First-principles data

surface reaction CH$_{2}$C(C)CC(CH)CH_ads → CH$_{2}$C(C)CCCH_ads + CH_ads over Ru(10$\bar{1}$5) / rev-vdW-DF2 / C–C distance at the transition state (breaking bond) 1.97 angstrom / imaginary frequency of the transition state (magnitude, rigid slab) 459 cm⁻¹ / transition-state net Bader charge of the adsorbate -1.72 e / zero-point energy correction to the forward activation energy -0.07 eV
the reaction CCHCHCHCCHCHC* → CHCHCHC* + CCHCHC* on Rh(111) precovered with 6.0 O per nm², 1.01 nm² cell / rev-vdW-DF2 (remark: the layer rearranges into a higher form than its reference, and a lower one may exist) / C–C distance at the transition state (breaking bond) 2.08 angstrom / imaginary frequency of the transition state (magnitude, rigid slab) 248 cm⁻¹ / transition-state net Bader charge of the adsorbate -0.65 e
CH$_{3}$C(CH)CH(ads) → CH$_{3}$CCH(ads) + CH(ads) on Mo$_{3}$Si(110) with Si termination / rev-vdW-DF2 / C–C distance at the transition state (breaking bond) 1.92 angstrom / imaginary frequency of the transition state (magnitude, rigid slab) 348 cm⁻¹ / transition-state net Bader charge of the adsorbate -2.10 e / zero-point energy correction to the forward activation energy -0.09 eV
surface reaction CH$_{3}$C(O)CC(CH$_{3}$)O_ads → CH$_{3}$C(C)O_ads + CH$_{3}$CO_ads over Ir(111) / rev-vdW-DF2 / C–C distance at the transition state (breaking bond) 1.90 angstrom / imaginary frequency of the transition state (magnitude, rigid slab) 371 cm⁻¹ / transition-state net Bader charge of the adsorbate -0.84 e / zero-point energy correction to the forward activation energy -0.09 eV